First-principles data

restructured a-InGaZnO4 with OH groups after adsorption of 6.9 HF molecules per nm², 1.16 nm^2 surface supercell; r2SCAN+rVV10 (remark: a rebuilt layer, which a real surface needn't reach; from a provisional projection; one patch of a glass that a learned potential made); mean ICOHP of the intact back bonds to O before the modification (surface In bonded to 1 F of the added atoms) -3.98 eV; mean ICOHP of the intact back bonds to O after the modification (surface In bonded to 1 F of the added atoms) -3.51 eV
hydroxylated bixbyite In2O3(111) with a bridging OH coverage of 3.4 per nm², in which 3.4 OH per nm² have been replaced by Cl, 1.78 nm^2 surface supercell; r2SCAN+rVV10 (remark: from a provisional projection); mean ICOHP of the intact back bonds to O before the modification (surface In bonded to 1 Cl of the added atoms) -3.45 eV; mean ICOHP of the intact back bonds to O after the modification (surface In bonded to 1 Cl of the added atoms) -3.51 eV
initially bare monoclinic HfO2(-111), after replacing 0.8 O per nm² by 2 Cl each, 1.31 nm² cell; r2SCAN+rVV10 (remark: from a provisional projection); mean ICOHP of the intact back bonds to O before the modification (surface Hf bonded to 1 Cl of the added atoms) -4.36 eV; mean ICOHP of the intact back bonds to O after the modification (surface Hf bonded to 1 Cl of the added atoms) -4.42 eV
α-quartz SiO2(0001) with 9.7 geminal silanols per nm², after adsorbing 5.6 HF per nm², 1.44 nm² cell; r2SCAN+rVV10 (remark: from a provisional projection); mean ICOHP of the intact back bonds to O before the modification (surface Si bonded to 1 F of the added atoms) -8.92 eV; mean ICOHP of the intact back bonds to O after the modification (surface Si bonded to 1 F of the added atoms) -9.16 eV
Al2O3 (amorphous, initially bare) after 2-for-1 substitution of Cl for O at 0.9 O sites per square nanometer, 1.11 nm^2 surface supercell; r2SCAN+rVV10 (remark: a rebuilt layer, which a real surface needn't reach; from a provisional projection; one patch of a glass that a learned potential made); mean ICOHP of the intact back bonds to O before the modification (surface Al bonded to 1 Cl of the added atoms) -5.87 eV; mean ICOHP of the intact back bonds to O after the modification (surface Al bonded to 1 Cl of the added atoms) -5.65 eV
hydroxylated β-Ga2O3(010) (initially 5.8 terminal and 5.8 bridging OH/nm²) with 11.6 OH/nm² replaced by Cl, 1.37 nm^2 surface supercell; r2SCAN+rVV10 (remark: a rebuilt layer, which a real surface needn't reach; from a provisional projection); mean ICOHP of the intact back bonds to O before the modification (surface Ga bonded to 1 Cl of the added atoms) -5.34 eV; mean ICOHP of the intact back bonds to O after the modification (surface Ga bonded to 1 Cl of the added atoms) -5.33 eV
initially clean anatase TiO2(101) after substitution of 1.7 O atoms per nm², each by 2 Cl, 1.16 nm^2 surface supercell; r2SCAN+rVV10 (remark: from a provisional projection); mean ICOHP of the intact back bonds to O before the modification (surface Ti bonded to 1 Cl of the added atoms) -4.33 eV; mean ICOHP of the intact back bonds to O after the modification (surface Ti bonded to 1 Cl of the added atoms) -4.40 eV
initially clean (100) surface of MgO after 0.7 O per nm² have each been replaced by 2 Cl, 1.41 nm^2 surface supercell; r2SCAN+rVV10 (remark: from a provisional projection); mean ICOHP of the intact back bonds to O before the modification (surface Mg bonded to 1 Cl of the added atoms) -1.36 eV; mean ICOHP of the intact back bonds to O after the modification (surface Mg bonded to 1 Cl of the added atoms) -1.37 eV